PBE gives CoMnSc (#38) (-1% biaxial strain in the (100) plane) (remark: doubtful) a lattice constant a of 8.306 Å, a b-axis length of 4.826 Å, a c lattice constant of 8.178 Å, a density ρ of 6.437 g/cm³, a ⟨d$_{NN}$⟩ of 2.505 Å and a minimum first-shell distance around Mn of 2.338 Å.
PBE predicts that SmFe2Al3 (Pbcm) has a lattice constant a of 12.59 Å, a b-axis length of 6.094 Å and a c lattice constant of 5.257 Å.
PBE+U predicts that CrLiMo$_{2}$O$_{8}$ (#2) has a lattice constant a of 6.802 Å, a b-axis length of 7.161 Å and a c lattice constant of 7.577 Å.
r2SCAN predicts that ordered Si$_{0.5}$Ge$_{0.5}$O$_{2}$ (#109) has a lattice constant a of 6.082 Å, a c lattice constant of 5.556 Å, a density ρ of 5.323 g/cm³ and a ⟨d$_{NN}$⟩ of 1.785 Å.
r2SCAN gives GeSi$_{7}$TaW$_{3}$ (#8) a lattice constant a of 8.565 Å, a b-axis length of 3.234 Å, a c lattice constant of 12.56 Å, a density ρ of 9.995 g/cm³, a ⟨d$_{NN}$⟩ of 2.617 Å and a cell angle beta (conventional cell) of 106.9 deg.
PBEsol gives MnSe (R-3m) (+0.75% biaxial strain in the (0001) plane) a lattice constant a of 3.782 Å, a c lattice constant of 9.080 Å, a density ρ of 5.930 g/cm³, a ⟨d$_{NN}$⟩ of 2.657 Å, a minimum first-shell distance around Se of 2.657 Å and a d$_{max}$ from Se to its first coordination shell of 2.657 Å. As measured, unstrained MnSe (Fm-3m) has a density of 5.55 g/cm³ (288 K).
PBE predicts that rutile O$_{2}$Ti (#136) (+1.2% uniaxial strain along [001]) has a lattice constant a of 4.627 Å, a c lattice constant of 3.003 Å, a density ρ of 4.124 g/cm³, a ⟨d$_{NN}$⟩ of 1.970 Å, a minimum first-shell distance around O of 1.970 Å and a d$_{max}$ from O to its first coordination shell of 1.997 Å. Experimentally, unstrained O2Ti (rutile, P42/mnm) has a = 4.594, c = 2.959 Å and a density of 4260 kg/m³ (298 K).
PBE+D3(BJ) gives CdNiO$_{4}$ (#38) a lattice constant a of 3.693 Å, a b-axis length of 3.052 Å, a c lattice constant of 11.49 Å, a density ρ of 6.028 g/cm³, a ⟨d$_{NN}$⟩ of 1.961 Å and a minimum first-shell distance around O of 1.898 Å.